DFT results

Crystal; Symmetry; Case; Method; Remark; Result; experiment
InGaAl4N6; Cm; -2.25% uniaxial strain along [010]; SevenNet-l3i5 (machine-learned potential); -; cell volume per atom 11.5 A^3/atom; -
Fe3LaBa2O9; P-3m1, #164; -; GGA-PBE; -; total magnetic moment per atom 0.67 μB per atom; -
VSe2; P-3m1, #164; -; LDA; not the ground state; "near-Fermi-level density of states (DOS, window half-width ≈ 0.2 eV) 0.776 states/eV per atom; mean carrier speed at the Fermi energy 3.166 10⁵ m/s; maximum local spin moment 0.001 Bohr magnetons"; -
cubic GeS; Fm-3m, #225; -; r²SCAN; -; "ρ_calc 4.446 g cm⁻³; average nearest-neighbor distance ⟨dNN⟩ 2.694 Å; a-axis lattice constant 5.388 Å; ⟨dNN⟩ (S site, 6-fold coordination) 2.694 Å"; GeS (amorphous): density 3.31 g/cm³ (freshly precipitated powder)
Zr2CaPbO6; P4/mmm, #123; -; GGA-PBE; doubtful: it includes the strain energy of another functional's geometry; enthalpy of formation -2.77 eV atom⁻¹; -
BiZnF6; R-3, #148; -2.4% uniaxial strain parallel to [0001]; GGA-PBEsol; -; cell volume per atom 16.3 A^3/atom; -
ordered Mg0.125Hg0.375Zn0.5S; Pm, #6; +2.25% uniaxial strain parallel to [100]; PBE0@PBE; -; calculated direct gap Eg,dir 2.412 eV; -
OsZnSrO4; I4mm, #107; -; r²SCAN; -; cell volume per atom 12.9 A^3/atom; -
Ni5Co3Si8; Pm, #6; -2% uniaxial strain parallel to [001]; GGA-PBE; -; "a-axis lattice constant 5.176 Å; unit-cell parameter b 3.267 Å; unit-cell parameter c 11.36 Å; ρ_calc 6.008 g cm⁻³; average nearest-neighbor distance ⟨dNN⟩ 2.277 Å; minimum first-shell distance around Co 2.251 Å"; -
hexagonal MgCsCl3; P63/mmc, #194; -4.5% biaxial strain in (0001), no Poisson relaxation; PET-OMAD-S (machine-learned potential); -; "E_strain 16.46 meV/atom; mean in-plane normal stress in the tension-positive convention -2.493 GPa"; -
ordered MgSe0.25Te0.75; P3m1, #156; -; GGA-PBEsol; -; lowest ω_opt(Γ) (< 0 if imaginary) 29.51 cm⁻¹; -
HfZrP2ICl; -; sheet; HSE03; -; EA 4.30 eV; -